Q: What does HSE06 give for ZnFe5O8 in F-43m?
A: The HSE06 band gap is 0.64 eV.